DFT results

[r²SCAN] ZnBe₂S₃ [Fdd2, no. 43]: elastic stiffness C11 = 174 GPa, elastic stiffness C12 = 32.0 GPa, elastic stiffness C13 = 65.1 GPa, elastic stiffness C22 = 176 GPa, elastic stiffness C23 = 64.8 GPa, elastic stiffness C33 = 138 GPa
[r²SCAN] LaPdPt4 [F-43m]: reflectivity (450 nm) = 61 %, reflectivity (550 nm) = 64 %, reflectivity (633 nm) = 58 %, reflectivity (650 nm) = 57 %